DFT results

orthorhombic W3NbC2N2 (Pmm2), keeping the Ta3NbC2N2 lattice; DFT (r2SCAN); density of states within about 0.2 eV of the Fermi level: 0.287 states/eV per atom
trigonal Cr2MoVN4 (P3m1); hybrid DFT (HSE06); density of states within about 0.2 eV of the Fermi level: 0.327 states/eV per atom
orthorhombic HgSnSe (Cmme), P = 6 GPa; DFT (LDA); density of states within about 0.2 eV of the Fermi level: 0.145 states/eV per atom
Sn2PbSi (P-6m2), -3% uniaxial strain along [0001]; hybrid DFT (HSE06) (remark: doubtful); density of states within about 0.2 eV of the Fermi level: 0.114 states/eV per atom
cubic Li3Ga (Fm-3m), (110) plane strained biaxially by -1.2%; hybrid DFT (HSE06); density of states within about 0.2 eV of the Fermi level: 0.336 states/eV per atom; mean Fermi velocity: 9.539 10⁵ m/s; energy relative to the unstrained cell: 0.693 meV/atom; mean in-plane stress, positive in tension: -0.772 GPa
orthorhombic IrAl5 (Pmmm), (010) plane strained biaxially by +2.4%; optB88-vdW; density of states within about 0.2 eV of the Fermi level: 0.358 states/eV per atom
orthorhombic copper dialuminide (CuAl2) (Cmmm); hybrid DFT (HSE06); density of states within about 0.2 eV of the Fermi level: 0.297 states/eV per atom
MgYSn2 (P4/mmm); SCAN; density of states within about 0.2 eV of the Fermi level: 0.436 states/eV per atom; mean Fermi velocity: 7.557 10⁵ m/s
rhombohedral TaV2S6 (R-3); hybrid DFT (HSE06); density of states within about 0.2 eV of the Fermi level: 0.152 states/eV per atom; spin polarisation near the Fermi level: 99.91 %; largest spin moment on one atom: 1.504 μB
CaRuIrAs2 (I-4m2); DFT (LDA); density of states within about 0.2 eV of the Fermi level: 0.374 states/eV per atom
tetragonal SrPtAgGe2 (I-4m2); PBEsol+U; density of states within about 0.2 eV of the Fermi level: 0.486 states/eV per atom
hexagonal YMo2B6 (P6/mmm), keeping the YNb2B6 lattice; DFT-PBEsol; density of states within about 0.2 eV of the Fermi level: 0.509 states/eV per atom
tetragonal ordered Zr0.5Ti0.5PtCuIn (P-4m2); DFT (r2SCAN); density of states within about 0.2 eV of the Fermi level: 0.393 states/eV per atom
FeNi3 (I4/mmm), on the lattice of FePd3; OFR2; density of states within about 0.2 eV of the Fermi level: 1.167 states/eV per atom; mean Fermi velocity: 2.278 10⁵ m/s; spin polarisation near the Fermi level: -68.72 %; largest spin moment on one atom: 3.205 μB; vs measured: unstrained FeNi3 (phase not stated): ordered moment 2.91 μB (for Fe)
tetragonal TaCuAl4 (P4/mmm); DFT (r2SCAN); density of states within about 0.2 eV of the Fermi level: 0.472 states/eV per atom; Drude plasma energy (mean over directions): 4.934 eV; Drude plasma energy (in the basal plane): 4.937 eV; Drude plasma energy (along c): 4.930 eV; resistivity times mean free path, ρλ (mean over directions): 12.31 10⁻¹⁶ Ω m²; resistivity times mean free path, ρλ (in the basal plane): 12.13 10⁻¹⁶ Ω m²
tetragonal RhCuAl2 (P4/mmm); DFT (LDA); density of states within about 0.2 eV of the Fermi level: 0.283 states/eV per atom; mean Fermi velocity: 7.452 10⁵ m/s; shear modulus (Hill average): 74.17 GPa; Young's modulus (Hill average): 195.1 GPa; Poisson's ratio (Hill average): 0.315; longitudinal speed of sound in a polycrystal: 6.194 km/s